* Cr-Ir-Rh compound Cr₄IrRh₃ [I4/mmm]: LDA (remark: doubtful: the cell and its end members may not have kept one structure) energy of mixing from CrRh and CrIr in the P4/mmm structure -4.046 meV/atom
* Cr-Ir-Rh compound Cr₂IrRh [P4/mmm]: MS-PBEl (remark: doubtful: the cell and its end members may not have kept one structure) energy of mixing from CrRh and CrIr in the P4/mmm structure -4.910 meV/atom
* Cr-Ir-Rh compound Cr₄Ir₃Rh [I4/mmm]: r²SCAN (remark: doubtful: the cell and its end members may not have kept one structure) energy of mixing from CrRh and CrIr in the P4/mmm structure -4.441 meV/atom